Calculated properties

Si₂GeO₆ [C2]; MACE-MPA-0 (machine-learned potential); V/N 14 Å^3/atom
sodium arsenide (Na₃As) [Fm3̄m]; DFT (PBE); lowest Γ-point phonon frequency excluding acoustic modes (imaginary reported as negative) 86.19 cm^-1
ZrSi₃C₂Ge₂ [R3m], at 10 gigapascals; DFT (PBE) (remark: doubtful); near-Fermi-level density of states (DOS, window half-width ≈ 0.2 eV) 0.351 states/eV per atom
chromium hafnium zirconium nitride (Cr₂HfZrN₄) [Cmmm], (001)-plane biaxial strain: -1.5%; SevenNet-l3i5 (machine-learned potential); elastic strain energy 5.688 meV/atom; average of the two in-plane principal stresses (tension taken as positive) -5.736 GPa
potassium lanthanum hafnium oxide (KLaHf₂O₆) [P4/mmm], at 1.5 gigapascals; MACE-MPA-0+D3(BJ) (machine-learned potential); lowest Γ-point phonon frequency excluding acoustic modes (imaginary reported as negative) -49.55 cm^-1
indium gallium telluride (InGaTe₂) [I4/mcm]; PET-MAD-S 1.6 (machine-learned potential); E_f -0.3 eV/atom
aluminum tantalum carbide (AlTa₂C₃) [Cmcm]; DFT-LDA; near-Fermi-level density of states (DOS, window half-width ≈ 0.4 eV) 0.197 states/eV per atom
tungsten molybdenum telluride (WMoTe₄), two-dimensional structure; DFT (PBEsol); electron affinity 3.7 eV
KAlO2 [Fd-3m]; HSE06@PBE; computed lowest direct band-gap energy E_dir 4.511 eV
defect chalcopyrite HgGa2S4 [I-4], -1% uniaxial strain along [001]; DFT (PBE); elastic strain energy 0.259 meV/atom; uniaxial stress (tension positive) -0.308 GPa
Hf3MoN2 [Amm2], +2.4% uniaxial strain along [001]; DFT (PBE); maximum distance from Hf to its first-shell neighbors 2.243 Å; avg. transverse strain εT -0.559 %
Zr₃AlC₂ MAX phase; DFT (PBE); near-Fermi-level density of states (DOS, window half-width ≈ 0.4 eV) 0.298 states/eV per atom
Cs2Cd2Cl3Br3 [Pmm2]; MS2; CBM effective mass 0.22 m0
cadmium aluminum oxide (CdAl₂O₄) [Pnma]; MACE-MPA-0 (machine-learned potential); Hill shear modulus 54.05 GPa; aggregate Young's modulus Y (VRH) 145.4 GPa; polycrystalline Poisson's ratio ν (Hill average) 0.345; speed of sound (longitudinal, polycrystalline) 6.725 km s⁻¹; polycrystalline shear wave velocity 3.273 km s⁻¹; Debye temperature from elastic constants 494.8 K
barium lanthanum iron oxide (BaLaFe₂O₆) [Fm3̄m]; DFT (PBEsol); net magnetic moment μ 0.6 Bohr magnetons per atom
InAlO3 [I4/mcm], on the lattice of YAlO3; SevenNet-0 (machine-learned potential); lowest Γ-point phonon frequency excluding acoustic modes (imaginary reported as negative) -278.5 cm^-1
holmium nickel ruthenium oxide (Ho₂NiRuO₆) [P2₁/c]; r2SCAN meta-GGA (remark: 4f levels left out); computed band gap on the k-point mesh, which may exceed the true gap (0 if below 0.1 eV) 0.31 eV
NbMo₃ intermetallic [R3̄m]; MACE-MPA-0 (machine-learned potential); V/N 16 Å^3/atom
V₂AlC MAX phase [P6₃/mmc], +1% uniaxial deformation along [0001]; r2SCAN meta-GGA; a 2.879 Å; c 13.25 Å; crystallographic density Dx 4.919 g/cc; ⟨dNN⟩ 2.193 Å; min. V–1NN distance 2.010 Å; maximum distance from V to its first-shell neighbors 2.010 Å; vs lab value: unstrained V2AlC (211 MAX phase, P63/mmc): density 4.82 g/cm³ (theoretical density from lattice parameters); unstrained V2AlC (MAX phase, P63/mmc): a = 2.91, c = 13.19 Å
SrAl2Si2 [P-3m1]; DFT (PBEsol); lowest Γ-point phonon frequency excluding acoustic modes (imaginary reported as negative) 107.2 cm^-1
A15 V₃Si [Pm3̄n], (001)-plane biaxial strain: +1.5%; r2SCAN meta-GGA (remark: doubtful: the average over energy may be far from the value at the Fermi level itself, and can even change the other way); near-Fermi-level density of states (DOS, window half-width ≈ 0.2 eV) 1.263 states/eV per atom
Si₂GeSn [Pmm2]; DFT (PBEsol); V/N 24 Å^3/atom
AlPO₄ [I4̄], +1.2% uniaxial deformation along [110]; DFT (PBEsol); CBM effective mass 0.57 m0
Sb₈Se₆Te₅S, two-dimensional structure; DFT (PBE) (remark: doubtful); electron affinity 4.0 eV